DFT results

crystal & symmetry & case & functional & remark & result \\
\hline
Si-I & - & platinum–germanium defect pair ($\mathrm{Pt_{Si}}$–$\mathrm{Ge_{Si}}$), spin magnetic moments of 1 and 0 μB in charge states +1 and 0, respectively & HISS & the spin is unsure; the pair isn't bound at some charges; the carrier changes its orbital on the way; such barriers missed their lab check, and real ones can be far lower & nonradiative hole capture barrier in the Marcus approximation, charge state 0 before capture 0.13 eV \\
4H-SiC & P63mc & C on Si's site next to F on C's site, on the hexagonal site of Si and the quasi-cubic site of C, net spin 0 μB at charge +1 and 1 μB at charge 0 & DD-r2SCAN & may be a broken-symmetry spin state; other motions may carry the capture; the carrier changes its orbital on the way; one vibration describes it poorly; such barriers missed their lab check, and real ones can be far lower & Marcus-theory energy barrier to electron capture, initial charge +1 0.11 eV \\
zinc-blende GaAs & F-43m & Na on Ga's site, net spin 1 μB at charge -1 and 0 μB at charge -2 & DFT-r2SCAN & other motions may carry the capture; from an extrapolated curve; such barriers missed their lab check, and real ones can be far lower & Marcus-theory energy barrier to electron capture, initial charge -1 0.29 eV \\